With DFT (r2SCAN), we obtain for Y2VB6 (P6/mmm) an elastic stiffness C11 of 377 GPa, an elastic stiffness C12 of 55.8 GPa, an elastic stiffness C13 of 103 GPa, an elastic stiffness C33 of 324 GPa and an elastic stiffness C44 of 175 GPa.
Calculations on ScPd8 (I4/mmm) with DFT (r2SCAN) yield an elastic stiffness C11 of 266 GPa, an elastic stiffness C12 of 98.7 GPa, an elastic stiffness C13 of 154 GPa, an elastic stiffness C33 of 211 GPa, an elastic stiffness C44 of 82.2 GPa and an elastic stiffness C66 of 29.5 GPa.
With r2SCAN+rVV10, we obtain for KSrAs (No. 62) an elastic stiffness C44 of 15.3 GPa, an elastic stiffness C55 of 16.3 GPa and an elastic stiffness C66 of 15.8 GPa.
With r2SCAN+rVV10, we obtain for C$_{10}$H$_{30}$N$_4$NiO$_6$ (No. 2) an elastic stiffness C24 of 1.9 GPa, an elastic stiffness C25 of -0.5 GPa, an elastic stiffness C26 of 0.1 GPa, an elastic stiffness C34 of -1.5 GPa, an elastic stiffness C35 of -1.7 GPa and an elastic stiffness C36 of -2.2 GPa.
With DFT (r2SCAN), we obtain for double half-Heusler Ti$_2$FeNiSb$_2$ an elastic stiffness C11 of 272 GPa, an elastic stiffness C12 of 85.5 GPa, an elastic stiffness C13 of 86.2 GPa, an elastic stiffness C33 of 276 GPa, an elastic stiffness C44 of 73.6 GPa and an elastic stiffness C66 of 69.0 GPa.
With r2SCAN+rVV10, we obtain for YCuTe$_2$ (No. 10) an elastic stiffness C44 of 30.9 GPa, an elastic stiffness C55 of 11.0 GPa, an elastic stiffness C66 of 25.1 GPa, an elastic stiffness C15 of 6.3 GPa, an elastic stiffness C25 of 3.9 GPa and an elastic stiffness C35 of -4.7 GPa.
Calculations on Fe2Pt2O7 (Fd-3m) with r2SCAN+U yield an elastic stiffness C11 of 418 GPa, an elastic stiffness C12 of 133 GPa and an elastic stiffness C44 of 91.8 GPa.
With DFT (r2SCAN), we obtain for HfPd$_7$ (No. 225) an elastic stiffness C11 of 227 GPa, an elastic stiffness C12 of 168 GPa and an elastic stiffness C44 of 97.4 GPa.